At the r²SCAN molecular dynamics level, one impact of a neutral 25 eV Ar atom on β-Si3N4(0001) (6.0 NH2, 6.0 NH per nm²) after NH2 → F exchange at 6.0 per nm² (impinging normally, impact parameters 0.14 Å (H, 0.7 Å above the top) and 0.53 Å (N, 0.2 Å below the top), slab 0 K) (remark: not checked against measurements; one trajectory, not a mean) shows an exit angle of the reflected Ar (from the normal) of 22 degrees and a scattering angle of the reflected Ar (from its incident direction) of 158 degrees.

At the r²SCAN-D4/SMD//B3LYP-D4 with no outer waters level, [Hf(OH)6]²⁻(aq) + C6H6O(aq) ⇌ [Hf(C6H5O)(OH)5]²⁻(aq) + H2O (ligand, in any protonation state: phenolate) (remark: not checked against measurements, and ωB97M-V/SMD's mean absolute error on binding constants is 9.3 log units) shows a log10 of the equilibrium constant at 25 °C of 3.2.